| formula | case | theory | shortest Ag-Si distance [Å] | shortest Ag-Ti distance [Å] | Bader charge of the Ag solute [e] | expansion normal to the boundary, relative to the clean one [Å] |
|---|---|---|---|---|---|---|
| Ag substitutionals on Ti sites at the (011) TB in C54 TiSi2 | solute coverage 0.88 nm⁻², axes a < b < c | r2SCAN meta-GGA | 2.74 | 3.09 | -0.16 | 0.02 |